| Formula | Space group | Functional | Result |
|---|---|---|---|
| Y3Cu8Zn3 | Immm | r2SCAN | width of the energy range where the principal components of Re ε differ in sign 0.00 eV; mean imaginary part of the interband dielectric function from 800 to 2500 nm 53 |
| HfZr2Al | P4/mmm | r2SCAN | plasma frequency 4.61 eV; r.m.s. Fermi speed 4.26 ×10⁵ m/s; electrical resistivity times electron MFP 10.7 ×10⁻¹⁶ Ω m²; lowest Drude plasma frequency 4.18 eV; max. plasma freq. 4.82 eV; ρ × λ (best axis) 9.17 ×10⁻¹⁶ Ω m² |
| NbOsTe4 | Pmn21 | r2SCAN+rVV10 | plasma frequency 1.67 eV; r.m.s. Fermi speed 2.79 ×10⁵ m/s; electrical resistivity times electron MFP 53.8 ×10⁻¹⁶ Ω m²; lowest Drude plasma frequency 0.92 eV; max. plasma freq. 2.54 eV; ρ × λ (best axis) 25.4 ×10⁻¹⁶ Ω m² |
| Y5Si2Te2 | Cmce | r2SCAN+rVV10 | electric field gradient V_zz at Si 2.45 ×10²¹ V/m²; electric field gradient asymmetry η at the silicon nucleus 0.08; electric field gradient V_zz at Te -1.85 ×10²¹ V/m²; electric field gradient asymmetry η at the tellurium nucleus 0.73 |
| TaPt5Zn4 | P4/mmm | r2SCAN | interband imaginary permittivity ε″ at 3 eV 11; interband imaginary permittivity ε″ at 5 eV 7.8 |
| AuF | I41/amd | r2SCAN | energy separation between the two highest valence bands 0.00 eV |
| CeU4O10 | I4/mmm | r2SCAN+U | atomic volume 13.6 Å3/atom |
| EuCuOTe | P4/nmm | r2SCAN | calculated band-gap energy (incl. SOC) 0.00 eV |